First-principles data

Task: estimate the DFT-PBEsol result for barium cuprate (Cmmm, No. 65).
Answer: DOS near EF (about ±0.4 eV) 0.313 states/eV per atom

Task: estimate the DFT (r2SCAN) result for BeCuAgGeTe4 (I-4).
Answer: DOS near EF (about ±0.4 eV) 0.231 states/eV per atom, maximum zone-centre phonon frequency ω_max of the modelled cell 435.9 cm^-1 and alloy formation enthalpy from the I-42m parent compounds BeCu₂GeTe₄ and BeAg₂GeTe₄ 7.055 meV per atom

Q: What does r2SCAN+SOC give for Ba₂Br₅ (Ibam, No. 72)?
A: The DOS near EF (about ±0.4 eV) is 0.216 states/eV per atom.

Q: What does DFT (LDA) give for AlCd₂In₃Y₆ (I4mm, No. 107)?
A: The DOS near EF (about ±0.4 eV) is 0.683 states/eV per atom.

Q: What does HISS give for C16 NiZr₂?
A: The DOS near EF (about ±0.4 eV) is 0.663 states/eV per atom.

Task: estimate the GAM result for Ge₃SiTiW (C2, No. 5) (remark: doubtful: it relaxed to a cell whose proportions differ from the given one's by over 8%).
Answer: DOS near EF (about ±0.4 eV) 0.451 states/eV per atom

Q: What does r2SCAN-L give for BiNb₂Rh₂Sb (P-4m2, No. 115)?
A: The DOS near EF (about ±0.4 eV) is 1.176 states/eV per atom and the highest spin magnetic moment among all atomic sites is 0.001 Bohr magnetons.

Task: estimate the HISS result for Nb3Mo2WB6 (C2).
Answer: DOS near EF (about ±0.4 eV) 0.279 states/eV per atom